According to SevenNet-l3i5 (machine-learned potential), Be3MgSeTe3 in R3m has an elastic constant C44 of 11.81 GPa, a Poisson's ratio (Hill average) of 0.328, a longitudinal speed of sound in a polycrystal of 3.805 km/s, a transverse speed of sound in a polycrystal of 1.926 km/s and an elastic Debye temperature of 223.1 K. According to DFT (PBEsol), scandium disilicide (ScSi2) in P21/m has a density of states within about 0.4 eV of the Fermi level of 0.394 states/eV per atom. According to hybrid DFT (HSE06), Cs2LiMoF6 in Fm-3m (remark: without LO-TO splitting) has a highest zone-center phonon frequency of 486 cm⁻¹. At the DFT-LDA level, Ba3Y in P4/mmm shows a density of states within about 0.2 eV of the Fermi level of 1.422 states/eV per atom. According to HISS, V5Ni in Cmmm (at 4.5 GPa) has a calculated band gap of 0.00 eV. At the hybrid DFT (HSE06) level, Cu2CaSnSe3S in Cm shows a mean electron effective mass of 0.21 electron masses. At the hybrid DFT (HSE06) level, YZr2NbO8 in I-4 shows a formation energy of -3.40 eV per atom. At the DFT (PBEsol) level, ordered Rb2S0.5Te0.5 in R-3m shows an elastic constant C33 of 23.51 GPa, an elastic constant C44 of 7.41 GPa, a Poisson's ratio (Hill average) of 0.317, a longitudinal speed of sound in a polycrystal of 2.693 km/s, a transverse speed of sound in a polycrystal of 1.393 km/s and an elastic Debye temperature of 131.8 K. At the EAM (force field) level, Zr8Co2NiPd in P422 shows a volume of 18.9 Å³ per atom. At the hybrid DFT (HSE06) level, PdTeO3 in P21/m shows a calculated smallest direct gap of 2.461 eV. According to evGW0@r²SCAN, SnSi2 in I-4m2 has a calculated band gap of 0.71 eV. At the DFT (PBEsol) level, Mg3Ni2Cu in Cmmm shows a bulk modulus of 90 GPa. At the HSE12s level, Nb5In3 in Cmmm shows a volume of 18.9 Å³ per atom. At the CAM-B3LYP+SOC level, Hg2Te2Se3S in Cm shows a calculated smallest direct gap of 3.507 eV. At the DFT (r2SCAN) level, CdHgZn3S3Te2 in Cm shows a formation energy of -0.63 eV per atom. At the TPSS level, BaSrCa2Sn2 in Pmn21 (remark: doubtful: it includes the strain energy of another functional's geometry) shows a formation energy of -0.72 eV per atom. At the DFT (PBEsol) level, Mg3Au2In in P4/mmm shows a density of states within about 0.2 eV of the Fermi level of 0.274 states/eV per atom. According to PBEsol+DMFT, Hf2Mo2CN3 in P4/mmm has a largest lasting moment of a d shell in the paramagnet of 0.236 μB, a largest instantaneous moment of a d shell of 1.704 μB and a mass enhancement of the quasiparticles of 1.209. According to DFT (PBEsol), ZnNi2Sb in Fm-3m (on the lattice of MgNi2Sb) has a density of states within about 0.2 eV of the Fermi level of 0.387 states/eV per atom, a mean Fermi velocity of 6.335 10⁵ m/s and a largest spin moment on one atom of 0.000 μB. At the HISS level, HgAs2 in Pna21 shows a volume of 26.8 Å³ per atom. At the DFT-LDA level, Hg2GePbBi4 in I-4 (remark: doubtful: it includes the strain energy of another functional's geometry) shows a formation energy of 0.21 eV per atom. At the DFT (r2SCAN) level, B20 PtAl (+1.6% biaxial strain in the (111) plane, other dimensions held) shows a mean distance to the nearest neighbour of 2.623 Å, a shortest distance from Al to its first shell of neighbours of 2.618 Å and a longest distance from Al to its first shell of neighbours of 2.666 Å. At the DFT (PBEsol) level, chalcopyrite cadmium silicon arsenide (+3% shear strain between [110] and [001]) shows an energy relative to the unstrained cell of 2.925 meV/atom and a shear stress of 1.320 GPa. According to r²SCAN+rVV10, YInI4 in C2/m has a density of 4.623 g/cm³, a mean distance to the nearest neighbour of 3.070 Å, a lattice constant a of 15.65 Å, a lattice constant b of 4.428 Å, a lattice constant c of 8.503 Å and a β of the conventional cell of 119.8 °. At the MACE-MPA-0 (machine-learned potential) level, CaAg2SiSTe3 in Cm shows a lowest optical phonon at the zone centre (negative if imaginary) of 25.56 cm⁻¹. At the SevenNet-l3i5+D3(BJ) (machine-learned potential) level, Ge2SSe3 in Cm (-2.4% biaxial strain in the (001) plane) (remark: doubtful: it relaxed to a cell whose proportions differ from the given one's by over 8%) shows a lowest optical phonon at the zone centre (negative if imaginary) of 55.94 cm⁻¹. At the MS2 level, BaTiO3 in Amm2 (+2.25% shear strain between [001] and [010]) shows a calculated band gap of 2.51 eV. Experimentally, unstrained BaTiO3 (P4mm) has a band gap of 3.25 eV. At the M08-HX level, BaMg2PAs in P3m1 shows a calculated smallest direct gap of 4.266 eV. At the DFT (r2SCAN) level, V2Ni2PtPd in Pmm2 (-1% biaxial strain in the (100) plane) shows a volume of 12.6 Å³ per atom. According to DFT (PBEsol), KRhSe2 in P-3m1 has a formation energy of -0.73 eV per atom. According to hybrid DFT (HSE06), KNa2LaI6 in R3 (+1.5% biaxial strain in the (0001) plane) has a calculated band gap of 4.54 eV. At the DFT (r2SCAN) level, K4CaSnSe2Te2 in Pm shows a mean electron effective mass of 0.54 electron masses.